Simulation summary

PBE gives Zr₃Si₂OS₃ (No. 129) a computed band gap of 0.00 eV.